DFT results

SnGe4Se4Te in Cm, neutral Ge vacancy defect (site 3 of 4), 30-atom host supercell, chemical potentials taken from the elemental phases
functional: HSE06 hybrid DFT
remark: doubtful: it includes the strain energy of another functional's geometry
ΔEf: -0.01 eV

Cs2NaMnH6 in P-3m1, neutral Cs vacancy defect, 30-atom host supercell, chemical potentials taken from the elemental phases
functional: PET-OMat-S (machine-learned potential)
ΔEf: 0.79 eV

Al2B4PAs5 in Cm, neutral Al vacancy (next to 2 As and 2 P), 36-atom cell, from the pure elements
functional: r2SCAN+D3(BJ)
ΔEf: 1.51 eV

InGa7P7As in Cm, neutral As antisite on the P site (site 3 of 4), 32-atom host supercell, chemical potentials taken from the elemental phases
functional: r2SCAN meta-GGA
ΔEf: 0.16 eV

Fr2NiCl6 in Fm-3m, neutral Cl vacancy defect, 36-atom host supercell, chemical potentials taken from the elemental phases
functional: r2SCAN meta-GGA
ΔEf: 0.36 eV

Sr3Ti2SnO9 in P-3m1, neutral Sr vacancy defect (site 2 of 2), 30-atom host supercell, chemical potentials taken from the elemental phases
functional: GGA-PBEsol
remark: doubtful
ΔEf: 8.87 eV

Zr2GaSb3 in P-4m2, neutral Zr antisite on the Sb site (9-fold site), 24-atom host supercell, chemical potentials taken from the elemental phases
functional: SCAN+rVV10
remark: doubtful: it includes the strain energy of another functional's geometry
ΔEf: 2.58 eV

In4S2Se3Te, neutral Se vacancy defect (site 2 of 3) in a sheet, 20-atom host supercell, chemical potentials taken from the elemental phases
functional: PBEsol+D3(BJ)
remark: doubtful: it includes the strain energy of another functional's geometry
ΔEf: 1.51 eV

ScInGa2N4 in C2/m, neutral Ga antisite on the Sc site, 32-atom host supercell, chemical potentials taken from the elemental phases
functional: GGA-PBEsol
ΔEf: 3.74 eV

La3Zn2Sn2 in Immm, neutral La vacancy defect (7-fold site), 35-atom host supercell, chemical potentials taken from the elemental phases
functional: N12
remark: doubtful: it includes the strain energy of another functional's geometry
ΔEf: 3.33 eV

ordered In0.5Ga0.5N in Cc, neutral Ga vacancy defect (site 2 of 2), 32-atom host supercell, chemical potentials taken from the elemental phases
functional: WC
remark: doubtful: it includes the strain energy of another functional's geometry
ΔEf: 7.45 eV

Zr2RuGe2 in P4/mbm, neutral Ge vacancy defect, 30-atom host supercell, chemical potentials taken from the elemental phases
functional: PET-MAD-S 1.6 (machine-learned potential)
ΔEf: 2.90 eV

CaPt3Si in I4mm, neutral interstitial O, 25-atom host supercell, chemical potentials taken from the elemental phases
functional: r2SCAN meta-GGA
ΔEf: -1.07 eV

MnBiS2Br in C2/m, neutral Mn vacancy defect (next to 4 Br and 2 S), 30-atom host supercell, chemical potentials taken from the elemental phases
functional: r2SCAN meta-GGA
remark: not the ground state
ΔEf: 3.20 eV

MgPt2Pd8 in P-1, neutral Pt vacancy, 33-atom cell, from the pure elements
functional: MACE-MPA-0 (machine-learned potential)
ΔEf: 1.25 eV

Pb7S5Se2 in I4/mmm, neutral Se vacancy defect, 28-atom host supercell, chemical potentials taken from the elemental phases
functional: r2SCAN meta-GGA
remark: doubtful: it includes the strain energy of another functional's geometry
ΔEf: 2.13 eV